Calculated properties

Crystal & System & Functional & Remark & SAM formation energy per molecule vs the unfunctionalized surface and gas-phase precursor (negative if exothermic) [eV] & Area-normalized reaction energy with respect to the uncoated substrate and the vapor (negative values favorable) [eV/nm²] & Surface work function prior to functionalisation [eV] \\
\hline
bare Ni(111) & ordered monolayer of the carboxylic acid C12H24O2 (R-COOH → RCOO* + ½ H2, R = undecyl), 5.5 molecules per nm², 2 per cell & rev-vdW-DF2 & not checked against measurements & -1.66 & -9.1 & 5.37 \\